Simulation summary

| Formula | Case | Functional | Remark | Thermodynamic transition level ε(0/-1) relative to the 4H-SiC valence band maximum [eV] |
|---|---|---|---|---|
| Si_C near the SiO<sub>2</sub>/4H-SiC polar-face interfaces (model 3) | 3.0 Å into 4H-SiC from interface 2 (C face, (000-1), 4H-SiC/SiO<sub>2</sub>), site bonded to 4 Si | r²SCAN | one site in one model; one charge is only metastable; the same calculation in HSE06 missed its lab check | 2.68 |